First-principles data

HSE06 hybrid DFT run on hcp Sn (No. 194) finished: computed E_gap = 0.00 eV; vs measured: Sn (α (gray tin), Fd-3m): band gap 0.0 eV (zero-gap)
SOGGA run on Sr2Mg2BiSb (No. 107), superlattice with 1/1 periodicity finished: ΔHf = -0.69 eV atom⁻¹